With r²SCANh, we obtain for PdTi₇Si₁₆O₄₆(O₂) (P2) an energy of formation of -2.95 eV per atom. With DFT-r2SCAN, we obtain for HgBe₂Te₃ (I-4m2) an energy of formation of -0.33 eV per atom. With DFT-r2SCAN, we obtain for ruthenium dinitride (Pnnm) an energy of formation of 0.26 eV per atom. With r²SCAN+U, we obtain for BeWO4 (P3121) an energy of formation of -2.44 eV per atom. Calculations on Zn₂GaAsS₂ (Imm2) with DFT-r2SCAN yield an energy of formation of -0.78 eV per atom. Calculations on Cu₃Ta₄O₁₂ (Immm) with DFT-HSE06 yield an energy of formation of -2.28 eV per atom. Calculations on Co2Rh (Cmcm) with DFT-r2SCAN yield an energy of formation of 0.01 eV per atom. With DFT-r2SCAN, we obtain for Zr₄NbMoC₂N₂ (Pmma) an energy of formation of -1.19 eV per atom.